DFT results

a 4-atom Rh cluster on bare monoclinic ZrO2(-111), lowest heaped or upright form | r2SCAN+rVV10 | r_min(Rh-Rh) within the cluster 2.41 Å | nearest-neighbor distance to a surface O atom 2.14 Å | total Bader charge of the cluster 0.10 e | cluster-projected net spin moment, Hirshfeld scheme 1.9 Bohr magnetons | adhesion energy of the cluster to the support, without cluster relaxation energy (positive = attractive) 5.67 eV